GGA-PBE gives the CoZnTe₂ (112̄0) surface (space group R3m) (6.2 Å film) a workfunction of 4.88 eV.
LDA predicts that the (100) surface of SrAg2Si2 (space group I4/mmm) (6.5 Å film) has a workfunction of 4.11 eV.
LDA predicts that the Ir₄Pd (100) surface (space group C2/m) (7.9 Å film) has a workfunction of 5.72 eV.
GGA-PBEsol gives the NiGe (112̄0) surface (space group R3̄m) (8.4 Å film) a workfunction of 4.65 eV.